| crystal | space group | functional | result |
|---|---|---|---|
| Rb2Cu2MnCl6 | C2/m | r2SCAN+U+rVV10 | Rb 4p PDOS per atom integrated over occupied states 6.0; Rb 4p-band center vs. VBM (occupied states) -10.63 eV; Cu 3d PDOS per atom integrated over occupied states 9.8; Cu 3d-band center vs. VBM (occupied states) -0.94 eV; Mn 3d PDOS per atom integrated over occupied states 5.2; Mn 3d-band center vs. VBM (occupied states) -3.96 eV |
| VHP2O7 | No. 4 | r2SCAN+U | V 3d PDOS per atom integrated over occupied states 3.0; V 3d-band center vs. VBM (occupied states) -2.34 eV; H 1s PDOS per atom integrated over occupied states 0.3; H 1s-band center vs. VBM (occupied states) -9.75 eV; P 3p PDOS per atom integrated over occupied states 1.1; P 3p-band center vs. VBM (occupied states) -7.31 eV |
| intermetallic Cr2CoIr | No. 123 | DFT-r2SCAN | Cr 3d PDOS per atom integrated over occupied states 5.0; E_F-referenced center of mass of the occupied Cr 3d partial DOS -2.03 eV; Co 3d PDOS per atom integrated over occupied states 7.7; E_F-referenced center of mass of the occupied Co 3d partial DOS -2.24 eV; Ir 5d PDOS per atom integrated over occupied states 8.0; E_F-referenced center of mass of the occupied Ir 5d partial DOS -3.38 eV |
| YRh2GaGe (yttrium rhodium gallium germanide) | No. 107 | DFT-r2SCAN | Ga 4p PDOS per atom integrated over occupied states 2.3; E_F-referenced center of mass of the occupied Ga 4p partial DOS -3.17 eV; Ge 4s PDOS per atom integrated over occupied states 1.3; E_F-referenced center of mass of the occupied Ge 4s partial DOS -9.59 eV; Ge 4p PDOS per atom integrated over occupied states 2.8; E_F-referenced center of mass of the occupied Ge 4p partial DOS -3.72 eV |